First-principles data

[MACE-MPA-0+D3(BJ) (machine-learned potential)] monoclinic GdGa₃O₆ (space group Cm, monoclinic) (remark: without LO-TO splitting): maximum zone-center phonon frequency (no LO-TO splitting) = 686 cm-1
[GGA-PBE] FeB-type titanium monosilicide (space group Pnma, orthorhombic), biaxial ε∥ = +2.4%, (001) plane (remark: doubtful): average DOS within approximately ±0.2 eV of the Fermi level = 0.317 states/eV per atom